Simulation summary

hexagonal Ca1 Ga1 Ge1 Rh3 (space group No. 187) by r²SCAN → cell parameter a 5.660 Å, cell parameter along the c axis 3.698 Å
monoclinic Co2 Cr1 (space group No. 11) by GGA-PBEsol → cell parameter a 2.450 Å, b-axis length 3.919 Å, cell parameter along the c axis 6.499 Å, theoretical density 9.204 g/cc, nearest-neighbor distance averaged over all atoms 2.416 Å, average bond length from Cr to its 12 closest atoms 2.436 Å
monoclinic Cd4 Mg1 S8 Zn3 (space group No. 6), mercury replacing cadmium (site 3 of 4), 1 in 8 by r²SCAN → cell parameter a 5.649 Å, b-axis length 3.986 Å, cell parameter along the c axis 16.17 Å, mean distance between the dopant and its 4 nearest neighbours 2.548 Å, volume change per atom 0.143 %
cubic Ba2 O6 Ti1 Zr1 (space group No. 225), gallium replacing titanium, 1 in 4 by r²SCAN → cell parameter a 8.196 Å, mean distance between the dopant and its 6 nearest neighbours 2.022 Å, volume change per atom 0.200 %
V6IrNi (space group Pm-3), Mn substituting for Ni, 1 in 4 by r²SCAN → cell parameter a 4.701 Å, mean distance between the dopant and its 12 nearest neighbours 2.600 Å, volume change per atom 0.060 %
tetragonal Al4 Au3 Sn1 Y2 (space group No. 115) by r²SCAN → cell parameter a 4.274 Å, cell parameter along the c axis 11.00 Å
trigonal Ba3 Ca1 Ge2 O8 (space group No. 164), selenium replacing oxygen (2-fold site), 1 in 16 by HSE → cell parameter a 5.924 Å, cell parameter along the c axis 7.848 Å, mean dopant–nearest-neighbour distance 2.265 Å, volume change per atom 5.583 %
Co2GaGe (space group Fm-3m) by GGA-PBEsol → cell parameter a 5.715 Å, theoretical density 9.261 g/cc, nearest-neighbor distance averaged over all atoms 2.475 Å, shortest nearest-neighbor distance 2.475 Å